Simulation summary

CsAgTeS3 [P21/c], Cd substituting for Ag, 1 in 4
functional: TASK
maximum site-projected spin moment: 0.109 μ_B

Na3MoCl6 [P-31c, No. 163]
functional: r2SCAN+rVV10
maximum site-projected spin moment: 2.282 μ_B

Al2MnWO8(010) surface [Cmmm, No. 65], 9.7 Å film
functional: TASK
maximum site-projected spin moment: 3.097 μ_B

NiAgCu2 [R3m]
functional: DFT-HSE06
remark: doubtful
maximum site-projected spin moment: 1.095 μ_B

MnTe [I-4m2]
functional: vdW-DF-C09
maximum site-projected spin moment: 4.141 μ_B
measured: MnTe (NiAs type, P63/mmc): ordered moment = 5 μB (for Mn)

SrRuNiO6(11-20) surface [P312, No. 149], 5.0 Å film
functional: DFT-PBEsol
maximum site-projected spin moment: 1.825 μ_B

MnBi2S4 [C2/m]
functional: DFT-PBEsol
remark: not the ground state
maximum site-projected spin moment: 4.226 μ_B

GdNbO4(010) surface [P2/c, No. 13], 10.9 Å film
functional: DFT-r2SCAN
maximum site-projected spin moment: 6.928 μ_B